{"formula": "Ga2PBr", "sg": "P-6m2", "xc": "DFT-LDA", "remark": "doubtful", "effective mass of electrons [mₑ]": 0.59}
{"formula": "calcium lead telluride CaPbTe2", "sg": "No. 123", "case": "(001) in-plane biaxial strain of +2.4%", "xc": "DFT-LDA", "effective mass of electrons [mₑ]": 0.13}
{"formula": "alpha-quartz SiO2", "sg": "P3221", "case": "+1.2% biaxial strain in the (0001) plane", "observed": "SiO2 (amorphous): electron mass = 0.5 m_e (film, tunnelling effective mass, thermally grown thin oxide, Fowler-Nordheim tunnelling)", "xc": "PBEsol+D3(BJ)", "effective mass of electrons [mₑ]": 1.05}
{"formula": "strontium aluminum titanium oxide SrAl2TiO6", "sg": "No. 121", "xc": "DFT (r2SCAN)", "effective mass of electrons [mₑ]": 1.41}
{"formula": "Al4Te2SeS", "sg": "No. 156", "case": "constrained to the Ga4Te2SeS lattice", "xc": "SCAN", "effective mass of electrons [mₑ]": 0.42}
{"formula": "In3Ga5P8", "sg": "Pm", "xc": "DFT (r2SCAN)", "effective mass of electrons [mₑ]": 0.17}
{"formula": "BaSrZrPbO6", "sg": "No. 216", "xc": "DFT (PBEsol)", "effective mass of electrons [mₑ]": 0.38}
{"formula": "ordered In0.75Ga0.25N", "sg": "No. 156", "xc": "LAK", "effective mass of electrons [mₑ]": 0.06}
{"formula": "CsKY2Cd2N4", "sg": "No. 121", "case": "(001) in-plane biaxial strain of -1.6%", "xc": "DFT (PBEsol)", "effective mass of electrons [mₑ]": 0.24}
{"formula": "cubic perovskite LaAlO3", "case": "+2.25% shear deformation between [001] and [110]", "xc": "DFT (PBE)", "effective mass of electrons [mₑ]": 0.59}
{"formula": "Li3SbO4", "sg": "No. 31", "xc": "TPSS", "effective mass of electrons [mₑ]": 0.53}
{"formula": "K5PH2", "sg": "P4/mmm", "xc": "PBE+D3", "remark": "doubtful", "effective mass of electrons [mₑ]": 0.94}